Calculated properties

Within rev-vdW-DF2, a freestanding sheet of Ge₂C₃ (space group R3m, #160) (2 layers thick) (remark: doubtful) is found to have a work function φ of 4.80 eV.